DFT results

Q: What does HSE06//r2SCAN+rVV10 give for the removal of one surface atom as GaF3(g) on GaN(0001) having three Ga–OH and one Ga–H2O per four top-layer Ga atoms, with 8.6 Ga–OH per nm² then converted to Ga–F (1.05 nm² cell) (remark: not checked against measurements; an upper bound; the polar slab has an unscreened field; the starting surface has a lower form)?
A: The E_removal (easiest site found, any ligands from the surface) is 5.50 eV.